Simulation summary

K3Ag2AuAs2 (C2/m), -1.2% biaxial strain in the (001) plane by PET-OMat-S (machine-learned potential) -> volume 28.5 Å³ per atom